formula, space group, system, method, remark, result
AlFeLa₂O₆, I4/m, -, PBEsol+DMFT, not the ground state, maximum long-time d-shell magnetic moment in the paramagnetic phase 4.678 μB; maximum equal-time d-shell moment 4.707 μB
CaAs₂, Pnma, "(010) surface, 3.8 Å film", DFT-LDA, -, calculated band gap E_g 0.60 eV